Calculated properties

Task: estimate the r2SCAN result for K$_3$Ta$_3$Si$_2$O$_{13}$ (P$\bar{6}$2m).
Answer: compression modulus 117 GPa

Q: What does r2SCAN give for Na$_5$GeAs$_3$ (P2$_1$/c)?
A: The compression modulus is 29 GPa.

Q: What does r2SCAN+rVV10 give for La$_8$As$_3$SeS$_4$ (R$\bar{3}$m)?
A: The compression modulus is 79 GPa.

Q: What does r2SCAN give for Ta$_3$WMn$_4$ (Pmmm)?
A: The compression modulus is 268 GPa.